crystal  system  method  shortest distance from the molecule's Si to the surface's H [angstrom]
Ge(100)-(2×1):H with one H per dimer atom  SiHCl3 adsorbed, 1.28 nm² cell  r2SCAN+rVV10  2.93